Computed values

crystal  theory  formation energy from the elements [eV atom⁻¹]
monoclinic Li$_2$Fe(SO$_4$)$_2$  DFT (r2SCAN)  -1.78